Calculated properties

* Ti adatom on Rh(110): transition-state theory on RPBE with PBEsol's prefactor (remark: the same calculation in r2SCAN+rVV10 missed its lab check on barriers; the adatom is metastable, as it's lower once it enters or rearranges the surface) adatom hop rate per path along the second-easiest diffusion direction at 25 °C 2.4e-07 s⁻¹, adatom hop rate per path along the second-easiest diffusion direction at 100 °C 0.0014 s⁻¹, adatom hop rate per path along the second-easiest diffusion direction at 250 °C 27 s⁻¹, adatom hop rate per path along the second-easiest diffusion direction at 400 °C 6400 s⁻¹
* TiO2 (α-PbO2 prototype, 12 f.u.) with 4 Zn-for-Ti and 8 Ta-for-Ti substitutions, lowest arrangement found, stress-free: r2SCAN+rVV10 (remark: this method missed its lab check; these methods wrongly put other TiO2 phases below rutile; the α-PbO2-type cell's phonons weren't tested) ΔE_tot w.r.t. the rutile-type phase 20.3 meV per formula unit
* an interstitial O2 molecule in amorphous In-Ga-Zn oxide (In:Ga:Zn = 3:1:2), at a site beside a void where it rests at charge 0 as a triplet O2 molecule, with O bonded to Zn at 2.27 Å, and O bonded to Zn at 2.13 Å, Fermi level at the conduction band minimum, against O2 gas: HISS (remark: a learned potential made the glass; not checked against measurements, and a related check on crystals missed; without dispersion; one site in one model; includes a lasting rearrangement of the glass) defect formation energy E^f[X^q] for q = -1 -0.13 eV, defect formation energy E^f[X^q] for q = -2 -0.81 eV
* aqueous-phase Si–N bond breaking by H3PO4 in silicon nitride modeled by the Si(OH)3-NHSi(NH2)3 cluster, 3 further explicit waters, etchant at 1 mol/L, associative path: LC-ωPBE-D3(BJ)/SMD//B3LYP-D4 (remark: this method missed its lab check) G(reactant complex) − G(separated reactants) at 25 °C -21.0 kJ/mol, ΔG‡(TS1) vs. separated reactants (Si–O formation, 25 °C) 30.2 kJ/mol, Gibbs free energy of the intermediate (adduct) relative to the separated reactants at 25 °C -11.8 kJ/mol, Gibbs energy ΔG of the post-reactive complex relative to the reactants at infinite separation (25 °C) -57.0 kJ/mol
* pristine Ni(111), ordered monolayer of the phosphonic acid C12H11O3P (R-PO(OH)2 → RPO3H* + ½ H2, R = biphenyl-4-yl): r2SCAN+rVV10 on rev-vdW-DF2 geometries (remark: not checked against measurements; a small difference, which magnifies errors) ΔE per added molecule (3.21 → 3.85 molecules/nm², ΔE < 0 favorable) -3.1 eV, ΔE per added molecule (3.85 → 4.81 molecules/nm², ΔE < 0 favorable) -2.0 eV
* a-Ta72Al18C10, melt-quenched: LDA on PBEsol geometries (remark: a learned potential made the glass) total DOS per atom at the Fermi energy 0.69 states/(eV atom)
* bare (10-10) facet of hexagonal wurtzite ZnO, C atom (in C2H6Ga; bonded to 3 H and Ga; one of 2 alike) of the adsorbed product of the step GaMe3 → GaMe2* + Me*, coverage 0.75 per nm²: HSE06 ΔSCF on r2SCAN+rVV10 geometries (remark: not checked against measurements; the product may have lower forms) C 1s core-level shift (CLS) referenced to C with 3 H and one Ga as bonded neighbors in the free TMGa molecule -0.67 eV
* Ru(chd) adsorbed on Ru/Si-terminated CsCl-type RuSi(110) precovered with 14.4 Si per nm², 0.97 nm² cell, chd: 1,3-cyclohexadiene: r2SCAN+rVV10//rev-vdW-DF2 (remark: the same calculation in rev-vdW-DF2 missed its lab check on clean surfaces; the surface itself rearranges) formation energy relative to Ru(s), CH4(g) and H2(g) 5.29 eV, ΔΔE_ads vs. clean surface (positive = weaker binding) -1.14 eV
* Si0.5Ge0.5(100)(2×1) with two Cl per dimer (one on each atom), etch step (*Si)2SiCl2 → the surface without it + SiCl2(g) (SiCl2 leaving; once the site has reacted with 1 HCl), at the Si that starts bonded to Cl at 2.06, Cl at 2.07, Si at 2.36 and Si at 2.38 Å, whose 2.36 Å bond breaks, whose 2.38 Å bond breaks, 1.22 nm² cell: HSE06-D3(BJ)//r2SCAN+rVV10 (remark: includes the strain of a crowded layer; its k-points omit Γ, so the gap may be too wide; one random arrangement of the alloy) computed electronic band gap of the thin slab prior to the step, with surface states included 1.94 eV, E_HOMO − E_vac of the slab before reaction -6.59 eV, E_LUMO − E_vac of the slab before reaction -4.65 eV
* the reaction CuH* → Cu* + H* on Al/Cu-terminated θ-CuAl2(101): harmonic transition-state theory on rev-vdW-DF2 (remark: this method missed its lab check on barriers) log₁₀ of the forward rate constant k_f (s⁻¹) at 200 °C 12.1, log₁₀ of the forward rate constant k_f (s⁻¹) at 300 °C 12.2, log₁₀ of the forward rate constant k_f (s⁻¹) at 400 °C 12.4, log10 of the reverse rate constant in s⁻¹ at 300 °C, per site at unit coverages 11.0
* the gas-phase ligand exchange Cu(hfac)(vtms) + BH3 → CuH(vtms) + BH2OC(CF3)(CHC(CF3)(O)), hfac: hexafluoroacetylacetonate, vtms: vinyltrimethylsilane, SiC5H12: transition-state theory with Eckart tunneling on ωB97M-V//ωB97X-D3(BJ) (remark: not checked against measurements; overstated, as the saddle lies below the reactants) base-10 logarithm of the high-pressure-limit probability of reaction per collision at 100 °C -1.4, base-10 logarithm of the high-pressure-limit probability of reaction per collision at 200 °C -0.7, base-10 logarithm of the high-pressure-limit probability of reaction per collision at 300 °C -0.9, base-10 logarithm of the high-pressure-limit probability of reaction per collision at 400 °C -1.4
* wurtzite aluminum nitride, Ca on the Al site complexed with Zn on the Al site (CaAl–ZnAl), in its lowest form at each charge: HSE06 (remark: the spin is unsure; not checked against measurements) P_min (q = +1, E_F at VBM), lowest principal value of the elastic dipole tensor P_ij (P > 0 for expansion) 19.0 eV, elastic dipole tensor, middle principal component, q = +1, E_F at VBM, positive if the defect expands the lattice 20.4 eV, elastic dipole tensor, max. principal value (q = +1, E_F at VBM, > 0 for expansion) 23.4 eV
* zinc-blende GaP in F-43m, Tc on Ga's site, in its lowest form at each charge: HSE06 (remark: not checked against measurements) Ω_rel at q = 0 -2.7 Å3, slope of the defect formation energy versus biaxial strain in the (001) plane (tensile positive) for charge state 0 17 meV/%, formation energy change per unit tensile strain under [110] uniaxial stress, defect charge 0 8 meV/%
* a-InGaZnO4 surface at a coverage of 6.9 OH/nm², band of the symmetric N-C stretch of CH2 bonded to C and N (mixed with the N-Si stretch of SiH2 bonded to N and O; rock of CH3 bonded to C; the lower in wavenumber of 2 such; one mode per cell) at the reacting site before the step O-H* + O-SiH2(NEt2)* → (O)2SiH2* + HNEt2 (earlier: SiH2(NEt2)2 binds at O-H and loses NEt2 as HNEt2), 1.2 nm² cell: rev-vdW-DF2 (remark: such values missed their lab check in r2SCAN+rVV10; one small patch, and a learned potential made the glass) harmonic vibrational frequency 642 cm⁻¹
* zinc-blende BP in F-43m, Cr on B's site, charge -1: HSE06 (partly with r2SCAN force constants) + T-matrix (remark: not checked against measurements; from a small supercell, whose images affect the defect strongly) lowest phonon scattering resonance frequency (sharp or broad) from phase-shift analysis 5.4 THz
* Re adatom on a free-standing 1H-MoSe2 monolayer with a V_Se2 column vacancy (top and bottom Se of the same column missing), where it lands: r2SCAN+rVV10 Q_B(Re) -0.23 e, Hirshfeld spin moment of Re 0.34 μ_B, total spin moment M_tot 1 μ_B, minimum Re–Mo separation 2.38 angstrom
* (N_O + F) near the a-SiO2/a-InGaZnO4 interface (model 2), 3.5 Å into the amorphous InGaZnO4 from interface 1: TASK (remark: one site in one model; a metastable level in HSE06; includes a wider rearrangement of the stack; an unsure charge correction; the same calculation in HSE06 missed its lab check) defect level (+6/+5) above E_V of a-InGaZnO4 1.10 eV
* amorphous HfO2/monolayer WS2 stack, O dangling bond (backed by one Hf) (charge +1; 2.5 Å into the amorphous HfO2 from the interface; nearest its centre are O at 0.0 Å, O at 1.4 Å and Hf at 2.0 Å) in a stack: PBEsol on HSE06+D3(BJ) geometries (remark: atoms' shifts narrowly missed their lab check; one small model of the interface; atoms move off their sites) change in initial-state O 1s binding energy caused by the defect at one atom 0.0 Å from its centre 2.01 eV, change in initial-state O 1s binding energy caused by the defect at one atom 1.4 Å from its centre 2.81 eV, change in initial-state Hf 4f binding energy caused by the defect at one atom 2.0 Å from its centre 0.22 eV, change in O 1s binding energy on introducing the defect (initial-state model, single atom, lower in value of 2 kinds of site 2.6 Å from the defect centre) -0.14 eV, initial-state contribution to the defect-induced O 1s binding-energy shift ΔE_B of an individual atom 2.6 Å from the defect center (algebraically higher of 2 distinct shifts at that distance) 0.27 eV, change in initial-state O 1s binding energy caused by the defect at one atom 2.7 Å from its centre 0.28 eV
* Ni(C2H5)Cl adsorbed on Al-terminated Ni2Al3(10-11): rev-vdW-DF2 net atoms-in-molecules (AIM) charge of the adsorbate -2.80 e, adsorbate-induced work function change, one adsorbate per 1.21 nm² 0.24 eV, highest harmonic vibrational frequency of the adsorbate 2967 cm⁻¹
* amorphous gallium-zinc oxide (1:5 Ga:Zn), O atom (neighbours Zn at 1.95 Å (which has 3 O), Zn at 1.97 Å (4 O), Zn at 2.05 Å (4 O), Zn at 2.10 Å (4 O); 2.95 Å from the defect) at an O vacancy holding one H (charge +1; as H on metal; the missing O was bonded to 2 Ga and 1 Zn; nearest metals Ga at 1.9 Å, Ga at 2.0 Å, Zn at 2.6 Å, Zn at 3.0 Å and Zn at 3.4 Å): r2SCAN (remark: such values missed their lab check; a learned potential made the glass) ¹⁷O QCC (C_Q) -2.96 MHz, EFG asymmetry parameter η 0.76
* monoclinic gallium oxide, Nb on the Ga site (NbGa), charge +1, spin 1/2, on the Ga site with 6 O at a mean 2.00 Å, about Cs symmetry, nucleus: Nb with 6 O at 1.97 to 2.14 Å, part of the defect and with the most spin: DD-PBE0 on HSE06 geometries (remark: not checked against measurements) ⁹³Nb quadrupole coupling constant e²Qq/h 53.8 MHz
* clean CoSi2(111) with the surface stacking sequence Si/Co/Si, Nb atom (in Cl3Nb; bonded to 3 Cl, and to 4 Si and 3 Co of the surface) of reacted NbCl5 (split into Cl3Nb (on Co and Si) and 2 × Cl (on Si)), coverage 0.91 per nm²: r2SCAN+rVV10 (remark: other products may be lower) min. Nb-Cl bond distance 2.33 angstrom, longest Nb–Cl bond length 2.67 angstrom, smallest r(Nb–Si) to a substrate atom 2.46 angstrom, length of the longest bond from niobium to surface silicon 2.77 angstrom, smallest r(Nb–Co) to a substrate atom 2.66 angstrom, length of the longest bond from niobium to surface cobalt 2.96 angstrom
* ordered Hf0.5Zr0.5O2 in Cmmm, In on the Zr site (InZr): DD-RSH-CAM (remark: a charge may not be stable; the carriers may be the host's own; this method missed its lab check) (+/0) charge transition level above the VBM 1.18 eV
* Ge vacancy near the SiO2/Si0.75Ge0.25(110) interface (Si0.75Ge0.25 strained to Si), 6.5 Å into the Si0.75Ge0.25 from interface 2, at a site bonded to 1 Ge + 3 Si: r2SCAN (remark: one site in one model; shallow levels aren't counted; includes a wider rearrangement of the stack) stable charge state q at E_F = E_V (Si0.75Ge0.25) 0.00 e, stable defect charge state at E_F = E_C of Si0.75Ge0.25 -1 e